First-principles data

formula; space group; theory; result
Y3ScO6; R-3, rhombohedral; r2SCAN; "gap slope with pressure 33.0 meV/GPa; calculated gap slope with log volume -5.13 eV; calculated least direct gap slope with log volume -5.13 eV; hydrostatic bulk modulus 155 GPa"
barium tetraborate; Pmn21, orthorhombic; r2SCAN; "gap slope with pressure 34.4 meV/GPa; calculated gap slope with log volume -5.82 eV; calculated least direct gap slope with log volume -6.66 eV; hydrostatic bulk modulus 169 GPa"
yttrium chromate(VI); Fddd, orthorhombic; r2SCAN; "gap slope with pressure 1.5 meV/GPa; calculated gap slope with log volume -0.11 eV; calculated least direct gap slope with log volume -0.11 eV; hydrostatic bulk modulus 72.8 GPa"
C7H9Cl4Hg2NO; P-1, triclinic; r2SCAN+rVV10; "gap slope with pressure -13.0 meV/GPa; calculated gap slope with log volume 0.21 eV; calculated least direct gap slope with log volume -0.17 eV; hydrostatic bulk modulus 15.8 GPa"
Ga2P3O9F3; P63/m, hexagonal; r2SCAN; "gap slope with pressure 52.6 meV/GPa; calculated gap slope with log volume -1.58 eV; calculated least direct gap slope with log volume -2.19 eV; hydrostatic bulk modulus 30.1 GPa"
Ni3Mn2Nb(PO4)6; P1, triclinic; r2SCAN+U; "gap slope with pressure 12.2 meV/GPa; calculated gap slope with log volume -1.29 eV; calculated least direct gap slope with log volume -0.33 eV; log moment slope with log volume 0.91; hydrostatic bulk modulus 106 GPa"
K6InF12; R-3, rhombohedral; r2SCAN; "gap slope with pressure 1.5 meV/GPa; calculated gap slope with log volume -0.04 eV; calculated least direct gap slope with log volume 0.00 eV; log moment slope with log volume 0.02; hydrostatic bulk modulus 28.1 GPa"
LaInS3; P21/m, monoclinic; r2SCAN; "gap slope with pressure -9.6 meV/GPa; calculated gap slope with log volume 0.64 eV; calculated least direct gap slope with log volume -0.13 eV; hydrostatic bulk modulus 67.2 GPa"
La2MgFeO6; C2/m; r2SCAN+U; "gap slope with pressure -5.5 meV/GPa; calculated gap slope with log volume 0.82 eV; calculated least direct gap slope with log volume 0.54 eV; log moment slope with log volume 0.24; hydrostatic bulk modulus 149 GPa"
AgBi2RhO6; R3, rhombohedral; r2SCAN; "gap slope with pressure -1.5 meV/GPa; calculated gap slope with log volume 0.16 eV; calculated least direct gap slope with log volume 0.16 eV; hydrostatic bulk modulus 109 GPa"
MoFeSn; F-43m, cubic; r2SCAN; "gap slope with pressure -0.7 meV/GPa; calculated gap slope with log volume 0.13 eV; hydrostatic bulk modulus 188 GPa"
MgV4O10; P-1, triclinic; r2SCAN+U; "gap slope with pressure -1.2 meV/GPa; calculated gap slope with log volume 0.08 eV; calculated least direct gap slope with log volume 0.44 eV; log moment slope with log volume 0.11; hydrostatic bulk modulus 69.4 GPa"